First-principles data

Q: What does rev-vdW-DF2 give for the reaction SiH3Cl* → SiH3* + Cl* on Si-terminated IrSi(011) (axes b < a < c) precovered with 2.5 CH2CHCH2 per nm² (supercell area of 1.57 nm²) (remark: not checked against measurements)?
A: The reaction energy relative to isolated adsorbed species, without coadsorbate interactions is -1.49 eV.

Q: What does rev-vdW-DF2 give for an ordered monolayer of the phosphonic acid C6H7O3P (R-PO(OH)2 → RPO3H* + ½ H2, R = phenyl) on bare CoSi2(111), ending in a Si-Co-Si trilayer (packing density 4.1 molecules/nm², 2 per supercell) (remark: this kind of calculation missed its lab check; a proton has passed between the heads, so the equation gives their average form; includes a rearrangement of the surface)?
A: The coating thickness t (highest atom of the surface before coating to highest atom of the monolayer, H ignored) is 6.5 angstrom.

Q: What does PBEsol give for polar orthorhombic (Pca21) Hf0.5Zr0.5O2 with Sn on 6.25% of the cation sites ((111) film at -2% biaxial strain, one quasi-random Hf15Zr15Sn2O64 cell, uniform polarization reversal through the tetragonal structure) (remark: the same calculation in r2SCAN+rVV10 missed its lab check; real films switch at far lower fields)?
A: The intrinsic coercive field from the maximum slope of the switching path, forward is 10.9 MV/cm and the intrinsic coercive field from the maximum slope of the switching path, backward is 10.6 MV/cm.

Task: estimate the LAK on r²SCAN geometries result for a Ga atom (bonded to 5 O; to 4 O without the defect; 3.79 Å from the defect) at an O vacancy with two H 3.9 and 4.1 Å away (charge 0; as two H on metals; the missing O was bonded to 3 Ga; the metals nearest to the vacant site are Ga at 2.1 Å, Ga at 2.1 Å, Ga at 2.8 Å, Ga at 2.9 Å and Ga at 2.9 Å) in amorphous ternary oxide containing indium and gallium in a mole ratio of 1 to 5 (remark: such values missed their lab check; a learned potential made the glass; includes a lasting rearrangement of the glass).
Answer: gallium-71 quadrupolar coupling C_Q 16.3 MHz

Q: What does RPBE on r²SCAN geometries give for diffusion of interstitial beryllium in WSi₂ [I4/mmm, tetragonal] (remark: not checked against measurements; may not be converged with the cell's size)?
A: The highest saddle-point energy along the Be diffusion path relative to bulk Be is 5.04 eV.

Task: estimate the RPBE//rev-vdW-DF2 result for CH₃CH(CH₃)OH* → CH₃C(CH₃)OH* + H* on Rh(111) precovered with 3.0 PF₃/nm² (supercell area of 1.01 nm²) (remark: any barrier to entering the layer is left out).
Answer: transition-state level on the energy profile, with the gas-phase reactant as zero 1.29 eV

Q: What does r2SCAN give for an interstitial carbon atom in baddeleyite (ZrO₂) (total spin moment of 1 μB in the -3 charge state and 0 μB in the -4 charge state, with a metastable structure in the -3 charge state) (remark: one charge is never the lowest (negative U); the same atoms are lower as another defect; such energies were too low in their lab check)?
A: The vertical transition energy for radiative electron capture, initial charge state -3 is 0.16 eV and the vertical electron photoionization energy of the defect in charge state -4 is 2.57 eV.

Task: estimate the ωB97M-V/SMD//B3LYP-D4 with 12 explicit outer waters result for aqueous [Co(H3SiO4)2(H2O)4]⁺ (octahedral, singlet, ligand bound by 2 O, protonated at O ×6; ligand, in any protonation state: silicate).
Answer: combined IAO charge of all outer-sphere H2O molecules 0.61 e